At the WC level, orthorhombic NiFe4 [Fmmm] (-2% (001) biaxial strain) shows a DOS within ~0.2 eV of EF of 0.986 states/eV per atom, a spin polarization P close to the Fermi level of 3.64 % and a maximum local spin moment of 2.366 μB.
According to MACE-MPA-0 (machine-learned potential), hexagonal MoNbN2 [P-6m2] has an elastic stiffness coefficient c44 of 154.9 GPa, a VRH Poisson's ratio of 0.320, a longitudinal sound velocity vl (polycrystalline) of 7.847 km s⁻¹, a vt (polycrystal) of 4.040 km s⁻¹ and a Debye temperature ΘD from the average sound velocity of 613.8 K.